{"compound": "monoclinic HfO2", "space_group": "P21/c", "system": "Nb on Hf's site next to Zr on Hf's site, charge -1, spin 1, about C1 symmetry, nucleus: Zr with 7 O at 1.99 to 2.28 Å, part of the defect, 3.92 Å from the atom with the most spin", "method": "r2SCAN on HSE06 geometries", "remark": "hardly checked against measurements for such a metal; the isotropic part is numerically unsure by about 3 MHz; the isotropic part lacks core polarization; in a test radical the isotropic part was over 25% off the all-electron value", "⁹¹Zr Fermi contact term A_iso [MHz]": 1.86}
{"compound": "α-quartz SiO2(10-10) with 7.6 vicinal silanols per nm², after adsorbing 4.6 HF per nm²", "system": "removal of one surface atom as H2O(g), 1.31 nm² cell", "method": "HSE06//r2SCAN+rVV10", "remark": "not checked against measurements; an upper bound", "E_rem, lowest value among the sites found, any ligands sourced from the surface [eV]": 0.50}